Formula & System & Method & Remark & Initial-state ΔBE(Zn 1s) vs. the Zn mean in the defect-free film [eV] & Change in the atom's initial-state Zn 1s binding energy on introducing the defect [eV] \\
\hline
low-density a-InGaZnO$_{4}$ model with ρ = 5.53 g·cm⁻³ & Zn atom (bonded to 4 O; to 5 O without the defect; 3.35 Å from the defect) at interstitial H (charge -1; as a hydroxyl; nearest metals Ga at 2.2 Å, Zn at 2.4 Å, In at 2.7 Å, Ga at 2.8 Å and Zn at 2.9 Å) & r2SCAN meta-GGA & not checked against measurements; a learned potential made the glass; metals trap two of the electrons, and in HSE06 such forms are almost never as stable as charge +1; includes a lasting rearrangement of the glass; without the cell's charged background, about 0.2 eV higher per unit of positive charge; with the core hole its sign may differ & -0.53 & -0.58 \\